First-principles data

amorphous indium gallium zinc oxide with an atomic ratio of In:Ga:Zn = 1:3:2, O atom (bonded to 1 In, 1 Ga and 2 Zn; 3.17 Å from the defect) at interstitial H (charge -1; as H on metal; nearest metals Zn at 1.8 Å, In at 1.8 Å, Ga at 2.6 Å, Zn at 2.9 Å and Zn at 3.0 Å) by LAK on r2SCAN geometries (remark: such values missed their lab check; a learned potential made the glass; usually not the lowest form at this charge) -> ¹⁷O quadrupole coupling C_Q (eQV_zz/h) -4.03 MHz
a-InGaZnO₄ (cooling rate 3 K/ps), O atom (bonded to 1 In and 2 Ga; 1.71 Å from the defect) at interstitial H (charge -1; as a hydroxyl; nearest metals Ga at 2.3 Å, Ga at 2.5 Å, In at 2.7 Å, In at 2.9 Å and Ga at 2.9 Å) by r2SCAN (remark: such values missed their lab check; a learned potential made the glass; it may ionize in a larger cell; metals trap two of the electrons, and in HSE06 such forms are almost never as stable as charge +1; includes a lasting rearrangement of the glass) -> ¹⁷O quadrupole coupling C_Q (eQV_zz/h) 4.90 MHz, quadrupole asymmetry parameter η 0.75
non-crystalline Ga-Zn oxide of metal composition Ga:Zn = 1:2, O atom (bonded to 1 Ga and 2 Zn at 1.88 to 1.99 Å), defect-free, melt-quenched sample 2 by LAK on r2SCAN geometries (remark: such values missed their lab check; a learned potential made the glass) -> ¹⁷O quadrupole coupling C_Q (eQV_zz/h) 4.72 MHz
amorphous In-Ga-Zn oxide (In:Ga:Zn = 1:2:1), O atom (bonded to 1 In, 1 Ga and 1 Zn at 1.78 to 2.08 Å), defect-free, quenched sample 1 by HSE06 on r2SCAN geometries (remark: such values missed their lab check; a learned potential made the glass) -> ¹⁷O quadrupole coupling C_Q (eQV_zz/h) 5.01 MHz
non-crystalline In-Ga oxide of metal composition In:Ga = 1:1, O atom (bonded to 1 In and 2 Ga; 3.90 Å from the defect) at an O vacancy (charge 0; the missing O was bonded to 2 In and 1 Ga; nearest metals In at 1.8 Å, In at 2.3 Å, Ga at 3.0 Å, Ga at 3.1 Å and Ga at 3.3 Å) by LAK on r2SCAN geometries (remark: such values missed their lab check; a learned potential made the glass) -> ¹⁷O quadrupole coupling C_Q (eQV_zz/h) -3.53 MHz
amorphous indium gallium zinc oxide with an atomic ratio of In:Ga:Zn = 5:1:6, O atom (bonded to 3 In and 1 Zn at 1.95 to 2.30 Å), defect-free, melt-quenched sample 1 by LAK on r2SCAN geometries (remark: such values missed their lab check; a learned potential made the glass) -> ¹⁷O quadrupole coupling C_Q (eQV_zz/h) 2.76 MHz
amorphous form of In₂O₃, O atom (bonded to 4 In; to 3 In without the defect; 2.47 Å from the defect) at interstitial H (charge -1; as H on metal; nearest metals In at 1.9 Å, In at 1.9 Å, In at 2.6 Å, In at 2.6 Å and In at 3.8 Å) by HSE06 on r2SCAN geometries (remark: such values missed their lab check; a learned potential made the glass; usually not the lowest form at this charge) -> ¹⁷O quadrupole coupling C_Q (eQV_zz/h) -2.58 MHz
amorphous indium gallium zinc oxide with an atomic ratio of In:Ga:Zn = 3:1:2, O atom (bonded to 1 Ga and 3 Zn; 2.75 Å from the defect) at interstitial H (charge +1; as a hydroxyl; nearest metals Zn at 2.3 Å, Ga at 2.4 Å, Zn at 2.7 Å, In at 2.8 Å and Ga at 2.9 Å) by r2SCAN (remark: such values missed their lab check; a learned potential made the glass) -> ¹⁷O quadrupole coupling C_Q (eQV_zz/h) -2.37 MHz, quadrupole asymmetry parameter η 0.20